First-principles data

Task: estimate the DFT (PBEsol) result for a neutral C interstitial in TiCrC2 (R-3m) (28-atom cell).
Answer: density of states within about 0.4 eV of the Fermi level 0.558 states/eV per atom

Task: estimate the HSE03 result for the (100) surface of Ga3PAs2 (Imm2) (3.9 Å film).
Answer: electron affinity 3.49 eV

Task: estimate the SevenNet-0 (machine-learned potential) result for FeCrTe2 (P-3m1, no. 164).
Answer: volume 20.2 Å³ per atom

Task: estimate the TPSS result for Mo3ReS8 (Pmm2).
Answer: density of states within about 0.4 eV of the Fermi level 0.274 states/eV per atom

Q: What does DFT-LDA give for the (11-20) facet of ordered Cd0.5Zn0.5S (R3m, no. 160) (4.0 Å film)?
A: The ionization potential is 6.35 eV.

Q: What does DFT (PBEsol) give for a thin film exposing the (110) face of LuSe (about 10 Å thick, with Sc for the outermost Lu)?
A: The density of states within about 0.2 eV of the Fermi level is 0.710 states/eV per atom.

Q: What does DFT-LDA give for the (110) surface of Pb3S2Se (I4/mmm) (6.0 Å film) (remark: doubtful: it includes the strain energy of another functional's geometry)?
A: The surface energy is 0.24 J/m².

Q: What does DFT (PBEsol) give for neutral N(C) in Zr4CN3 (R-3m, no. 166) (32-atom cell)?
A: The density of states within about 0.4 eV of the Fermi level is 0.289 states/eV per atom.